Calculated properties

* Bi1 P1 Zr2 in R3m, No. 160: r²SCAN zz component of the Bi electric-field-gradient tensor in its principal axis system -9.85 ×10²¹ V/m², asymmetry parameter η of the Bi EFG tensor 0.00, modulus of the bismuth nuclear quadrupole coupling e²Qq/h 101 MHz, highest Bi NQR frequency 16.8 MHz, zz component of the P electric-field-gradient tensor in its principal axis system 0.39 ×10²¹ V/m², asymmetry parameter η of the P EFG tensor 0.00
* Ca1 Ga2 Ge1 Pd1 in Imm2, No. 44: r²SCAN zz component of the Ca electric-field-gradient tensor in its principal axis system 0.41 ×10²¹ V/m², asymmetry parameter η of the Ca EFG tensor 0.10, modulus of the calcium nuclear quadrupole coupling e²Qq/h 0.406 MHz, highest Ca NQR frequency 0.087 MHz, zz component of the Pd electric-field-gradient tensor in its principal axis system 2.98 ×10²¹ V/m², asymmetry parameter η of the Pd EFG tensor 0.12
* CuAuZn3 in Cmcm: r²SCAN zz component of the Cu electric-field-gradient tensor in its principal axis system 2.54 ×10²¹ V/m², asymmetry parameter η of the Cu EFG tensor 0.02, modulus of the copper nuclear quadrupole coupling e²Qq/h 13.5 MHz, highest Cu NQR frequency 6.75 MHz
* Ca2NiMnO6 in P312: r2SCAN+U zz component of the Ni electric-field-gradient tensor in its principal axis system 1.38 ×10²¹ V/m², asymmetry parameter η of the Ni EFG tensor 0.00, modulus of the nickel nuclear quadrupole coupling e²Qq/h 5.40 MHz, highest Ni NQR frequency 2.70 MHz, zz component of the Mn electric-field-gradient tensor in its principal axis system -1.72 ×10²¹ V/m², asymmetry parameter η of the Mn EFG tensor 0.00
* NbNi4As2 in P42/mnm: r²SCAN zz component of the Nb electric-field-gradient tensor in its principal axis system -2.63 ×10²¹ V/m², asymmetry parameter η of the Nb EFG tensor 0.12, modulus of the niobium nuclear quadrupole coupling e²Qq/h 20.3 MHz, highest Nb NQR frequency 3.38 MHz, zz component of the Ni electric-field-gradient tensor in its principal axis system -3.50 ×10²¹ V/m², asymmetry parameter η of the Ni EFG tensor 0.68
* O6 Rb2 Sr2 U1 in C2/m, No. 12: r²SCAN zz component of the Rb electric-field-gradient tensor in its principal axis system -7.81 ×10²¹ V/m², asymmetry parameter η of the Rb EFG tensor 0.26, modulus of the rubidium nuclear quadrupole coupling e²Qq/h 25.2 MHz, highest Rb NQR frequency 12.7 MHz, zz component of the Sr electric-field-gradient tensor in its principal axis system 9.03 ×10²¹ V/m², asymmetry parameter η of the Sr EFG tensor 0.13
* Na2MnP5O15 in P21/m: r2SCAN+U zz component of the Na electric-field-gradient tensor in its principal axis system 1.17 ×10²¹ V/m², asymmetry parameter η of the Na EFG tensor 0.49, modulus of the sodium nuclear quadrupole coupling e²Qq/h 2.93 MHz, highest Na NQR frequency 1.52 MHz, zz component of the Mn electric-field-gradient tensor in its principal axis system -3.91 ×10²¹ V/m², asymmetry parameter η of the Mn EFG tensor 0.23
* CaCuGa4 in Cmcm: r²SCAN zz component of the Ca electric-field-gradient tensor in its principal axis system 1.45 ×10²¹ V/m², asymmetry parameter η of the Ca EFG tensor 0.10, modulus of the calcium nuclear quadrupole coupling e²Qq/h 1.43 MHz, highest Ca NQR frequency 0.306 MHz, zz component of the Cu electric-field-gradient tensor in its principal axis system -0.15 ×10²¹ V/m², asymmetry parameter η of the Cu EFG tensor 0.80
* Ir1 Ni1 Zr2 in P21/m, No. 11: r²SCAN zz component of the Ni electric-field-gradient tensor in its principal axis system 3.06 ×10²¹ V/m², asymmetry parameter η of the Ni EFG tensor 0.67, modulus of the nickel nuclear quadrupole coupling e²Qq/h 12.0 MHz, highest Ni NQR frequency 6.43 MHz
* Br3 Cd1 Cs1 in P63/mmc, No. 194: r2SCAN+rVV10 zz component of the Cs electric-field-gradient tensor in its principal axis system 3.03 ×10²¹ V/m², asymmetry parameter η of the Cs EFG tensor 0.00, modulus of the cesium nuclear quadrupole coupling e²Qq/h 0.251 MHz, highest Cs NQR frequency 0.054 MHz, zz component of the Cd electric-field-gradient tensor in its principal axis system -0.28 ×10²¹ V/m², asymmetry parameter η of the Cd EFG tensor 0.00
* SnP2O7 in P-1: r²SCAN zz component of the Sn electric-field-gradient tensor in its principal axis system -1.76 ×10²¹ V/m², asymmetry parameter η of the Sn EFG tensor 0.34
* CsHS2O6F2 in C2/c: r²SCAN zz component of the Cs electric-field-gradient tensor in its principal axis system -2.26 ×10²¹ V/m², asymmetry parameter η of the Cs EFG tensor 0.85, modulus of the cesium nuclear quadrupole coupling e²Qq/h 0.187 MHz, highest Cs NQR frequency 0.037 MHz, zz component of the H electric-field-gradient tensor in its principal axis system 0.54 ×10²¹ V/m², asymmetry parameter η of the H EFG tensor 0.72